Simulation summary

3R-silver aluminum oxide, substitutional Au impurity at the Ag site, 1/7 substitution / r2SCAN / substitution energy E_sub: 0.16 eV
HfRhNi2 (P4/mmm), substitutional Ir impurity at the Rh site, 1/8 substitution / PBEsol / substitution energy E_sub: 0.00 eV
Zr3Se2Te4 (P-3m1), Bi substituting for Se, 1 in 8 / rVV10 / substitution energy E_sub: 2.27 eV
VWMoMn (F-43m), substitutional Sb impurity at the vanadium site, 1/8 substitution / mBEEF (remark: doubtful: it includes the strain energy of another functional's geometry) / substitution energy E_sub: 0.39 eV
PdSO4 (C2/c), As substituting for O (site 2 of 2), 1 in 32 / MACE-MPA-0 (machine-learned potential) / substitution energy E_sub: 3.01 eV
CdZn3S3Te (P3m1), substitutional Al impurity at the Cd site (next to 1 S and 3 Te), 1/6 substitution / rev-vdW-DF2 (remark: doubtful: it includes the strain energy of another functional's geometry) / substitution energy E_sub: 0.00 eV
Mn3Co4Si (I4/mmm), substitutional Ni impurity at the Mn site (site 1 of 2), 1/12 substitution / r2SCAN / substitution energy E_sub: 0.58 eV
Ta3NbV2C6 (P4mm), Ti substituting for V (site 1 of 2), 1 in 8 / r²SCAN+SOC (remark: doubtful: it includes the strain energy of another functional's geometry) / substitution energy E_sub: -1.37 eV
Sr2Mg3Ag2 (C2/m), substitutional Zn impurity at the Mg site (next to 4 Ag and 2 Mg), 1/12 substitution / r2SCAN / substitution energy E_sub: 0.04 eV
ScFeAl5 (P4/mmm), substitutional Os impurity at the Fe site, 1/4 substitution / LDA (remark: doubtful: it includes the strain energy of another functional's geometry) / substitution energy E_sub: -0.06 eV
YAu2Al4Si (P4/nmm), substitutional Pt impurity at the Au site (5-fold site), 1/8 substitution / r2SCAN / substitution energy E_sub: -1.54 eV
TiAl3-type TaPd3, substitutional Al impurity at the Ta site, 1/9 substitution / r²SCAN+SOC (remark: doubtful: it includes the strain energy of another functional's geometry) / substitution energy E_sub: -0.49 eV
Zr4C2SbAs (P-6m2), substitutional Zn impurity at the As site, 1/4 substitution / r2SCAN / substitution energy E_sub: 2.42 eV
SrSi2 (strontium disilicide) (R-3m), substitutional K impurity at the Sr site, 1/8 substitution / PET-OMat-S (machine-learned potential) / substitution energy E_sub: 1.30 eV
YScAl2N4 (R3m), substitutional Sr impurity at the Y site, 1/4 substitution / r²SCAN+rVV10 / substitution energy E_sub: 4.10 eV
LaNi6Si4 (P-6m2), substitutional In impurity at the Si site (9-fold site), 1/12 substitution / r²SCAN+rVV10 / substitution energy E_sub: 1.86 eV
MgRuIrGe (F-43m), substitutional Sn impurity at the Mg site, 1/8 substitution / r2SCAN (remark: doubtful) / substitution energy E_sub: 0.74 eV
MoNiP (Pnma), substitutional Cr impurity at the Mo site, 1/8 substitution / r2SCAN (remark: doubtful: it includes the strain energy of another functional's geometry) / substitution energy E_sub: -0.18 eV
ScAgZrSe4 (Imma), Al substituting for Sc, 1 in 4 / HSE06 / substitution energy E_sub: 2.82 eV
K2SnHfSe4 (P2/m), substitutional Sb impurity at the Sn site, 1/4 substitution / PBEsol / substitution energy E_sub: 0.79 eV
RuFeAl2 (Fm-3m), substitutional Si impurity at the Al site, 1/16 substitution / SevenNet-l3i5 (machine-learned potential) / substitution energy E_sub: -0.43 eV
TaCoSi (F-43m), substitutional vanadium impurity at the Ta site, 1/8 substitution / r²SCAN+rVV10 / substitution energy E_sub: 0.40 eV
Ba2ThAg2Se5 (C2/m), substitutional La impurity at the Ba site, 1/6 substitution / MACE-MPA-0+D3(BJ) (machine-learned potential) / substitution energy E_sub: 0.08 eV
rock-salt gallium(III) nitride (Fm-3m), substitutional Sc impurity at the Ga site, 1/16 substitution / PBEsol / substitution energy E_sub: -3.65 eV